According to ωB97X-D3(BJ), the gas-phase ligand exchange MoO2I2 + Al(N(CH3)2)3 → MoO2(N(CH3)2)I + Al(N(CH3)2)2I has a distance between the newly bonded Mo and N atoms in the first product of 1.89 Å, a Mo–N Mayer bond order in the first product (new bond) of 1.06, a Hirshfeld charge q(Mo) in the first product of 0.81 e, a newly formed Al–I bond distance in product 2 of 2.46 Å, a Mayer's bond order for the new aluminum-iodine bond in the second-listed product of 1.13 and a Hirshfeld charge on Al in the second product of 0.52 e.

At the B3LYP-D4/C-PCM level, the first intermediate in the aqueous cleavage of the Mo-N bond of MoO2(OH)-NHMoO2OH (a cluster model of the oxidised surface of a nitride of Mo) by HO2⁻ (keeping its O-O bond) (3 further explicit waters, etchant at 1 mol/L, a path on which the metal first binds the new group; at this point: with the bond whole and a new group other than water on the metal) shows a d(Mo–N) for the bond to the leaving group of 2.163 Å.